DFT (PBEsol) predicts that Li2MnCl4 (I-42m) has a polycrystalline longitudinal sound velocity of 2.999 km s⁻¹, a shear sound speed (polycrystalline) of 1.545 km s⁻¹ and a Debye temperature from elastic constants of 180.2 K.
MEAM (force field) predicts that elemental magnesium (I4/mmm, No. 139) (remark: doubtful: it relaxed to a cell whose proportions differ from the given one's by over 8%) has a G<sub>H</sub> of 18.68 GPa, an E<sub>VRH</sub> of 48.07 GPa, a c<sub>11</sub> of 46.79 GPa, a c<sub>12</sub> of 32.86 GPa, a c<sub>44</sub> of 35.25 GPa and a Hill-averaged Poisson ratio of 0.286. Experiment gives Mg (P63/mmc) a shear modulus of 17 GPa (298 K, annealed) and a Poisson's ratio of 0.291. Experiment gives Mg (hexagonal, P63/mmc) a Young's modulus of 45 GPa.
hybrid DFT (HSE06) predicts that Be<sub>2</sub>Si<sub>2</sub>SbAs<sub>3</sub> (C2, No. 5) has an onset of the high-absorption region (α ≥ 10/μm) of 2.993 eV, a R at 589 nm of 29.90 %, a refractive index at 589 nm of 3.413, an extinction coefficient κ (λ = 589 nm) of 0.014, a refractive index at 193 nm of 1.972 and an extinction coefficient κ (λ = 193 nm) of 2.902.
DFT (LDA) predicts that scandium sesquiselenide (Fddd, No. 70) (+1.5% uniaxial deformation along [001]) has a theoretical energy band gap of 0.48 eV. Experiment gives unstrained Sc2Se3 (Fddd) a band gap of 2.13 eV.
hybrid DFT (HSE06) gives SbGaN<sub>2</sub> (P3m1, No. 156) (at p = 3 GPa) a theoretical energy band gap of 0.29 eV.
hybrid DFT (HSE06) predicts that Na<sub>2</sub>TlAsO<sub>4</sub> (I-42m, No. 121) has a mean atomic volume of 15.9 Å3/atom.
DFT (PBEsol) gives In<sub>2</sub>SeS (P2/m, No. 10) a mean atomic volume of 24.1 Å3/atom.
r2SCAN+rVV10 gives auric chloride (P2<sub>1</sub>/c, No. 14) an onset of the high-absorption region (α ≥ 10/μm) of 1.869 eV, a R at 589 nm of 29.19 %, a refractive index at 589 nm of 2.924, an extinction coefficient κ (λ = 589 nm) of 1.059, a refractive index at 193 nm of 1.780 and an extinction coefficient κ (λ = 193 nm) of 0.509.
Stillinger-Weber (force field) gives Zn5SeTe4 (Cm) (+1% uniaxial strain along [001]) a ΔE vs. the undeformed cell of 0.644 meV atom⁻¹ and a uniaxial stress σ (positive in tension) of 0.748 GPa.
DFT (r2SCAN) gives the W-Ni compound WNi<sub>8</sub> (I4/mmm, No. 139) a bulk modulus B<sub>0</sub> of 245 GPa.
vdW-DF2 gives CaZnO2 (Pmmn) (+2.4% biaxial strain in the (001) plane, other dimensions held) (remark: doubtful) a directionally averaged hole effective mass (harmonic mean) of 0.896 m0.
r2SCAN+D3(BJ) predicts that BrI (Cmcm, No. 63) (biaxially strained by -2% in the (001) plane) has a ΔE vs. the undeformed cell of 1.111 meV atom⁻¹ and an average in-plane normal stress (+ tensile, − compressive) of -0.221 GPa.